First-principles data

low-density amorphous InGaZnO$_{4}$ (5.24 g/cm³), Ga atom (bonded to 3 O and 1 H; to 4 O without the defect; 1.90 Å from the defect) at an O vacancy holding two H (charge +2; as one H on metal and a hydroxyl; the missing O was bonded to 2 Ga and 1 Zn; nearest metals Ga at 1.7 Å, Ga at 1.9 Å, In at 4.0 Å, Ga at 4.0 Å and Zn at 4.2 Å) by LAK on r2SCAN geometries (remark: such values missed their lab check; a learned potential made the glass) -> gallium-71 quadrupolar coupling C_Q 39.3 MHz